DFT results

[DFT (r2SCAN)] (110) NbEuLaSrO6 surface in P-1 (remark: perhaps lowered by a distortion): specific surface energy = 0.9 J/m^2
[DFT (r2SCAN)] (11-20) Cu17Sc2 surface in R-3m: specific surface energy = 1.5 J/m^2
[DFT (r2SCAN)] marokite (Mn2CaO4), (100) surface plane: specific surface energy = 0.8 J/m^2
[DFT (r2SCAN)] (001) BeTa2 surface in I4/mcm: specific surface energy = 3.1 J/m^2
[DFT (r2SCAN)] Y2CH in P3m1, (0001) surface: specific surface energy = 0.6 J/m^2
[DFT (r2SCAN)] Nb5Ge3C in P63/mcm, (11-22) surface: specific surface energy = 2.0 J/m^2
[DFT (r2SCAN)] (10-10) ordered Ta1.5Nb1.5Sn surface in R32: specific surface energy = 2.0 J/m^2
[r²SCAN+rVV10] (001) SnTe3 surface in P21/m: specific surface energy = 0.3 J/m^2
[DFT (r2SCAN)] (10-12) Mn2BiO6 surface in P-31m: specific surface energy = 0.7 J/m^2
[r²SCAN+rVV10] (121) Bi5Pd3Sr2 surface in Ibam: specific surface energy = 0.6 J/m^2
[r²SCAN+rVV10] (001) Bi2SnGa2 surface in I4/mmm: specific surface energy = 0.4 J/m^2
[DFT (r2SCAN)] (130) Ag4Mg4Ba5 surface in I4/m: specific surface energy = 0.5 J/m^2